DFT results

At the RPBE on rescaled rev-vdW-DF2 geometries level, Si absorbed interstitially just under the (111) surface of Rh (most stable subsurface site at depths of 2.15 to 4.3 Å, 1.8 Si per nm²) (remark: the same calculation in rev-vdW-DF2 missed its lab check on pure metals; metastable, as a structure with a displaced host atom lies lower) shows an absorption energy (Si taken from solid Si, negative if exothermic) of 1.24 eV and a relative energy vs. surface Si of 2.38 eV.

At the transition-state theory on RPBE//r²SCAN+rVV10 level, the etch step (*N)SnF3 + H2O(g) → *NH + SnF3(OH)(g) (H2O breaking the last Sn-N back bond; once the site has reacted with 2 HF; Sn in place of the reacting Si atom; the site also has a dative bond to *NH; the site also has a dative bond to *NH2) on β-Si3N4(0001) with 6.0 NH2 and 6.0 NH per nm² (1.50 nm² cell) (remark: r2SCAN+rVV10 missed its lab check on barriers; the products lie above the transition state) shows a log10(r/s⁻¹) for barrier crossing per vacant site from the gas at 1 Torr and 25 °C of -16.2, a log10(r/s⁻¹) for barrier crossing per vacant site from the gas at 1 Torr and 250 °C of -8.4, a log10(r/s⁻¹) for barrier crossing per vacant site from the gas at 1 Torr and 600 °C of -4.0 and a decadic logarithm of the barrier-crossing rate constant in s⁻¹ from the adsorbed state at 25 °C of -8.5.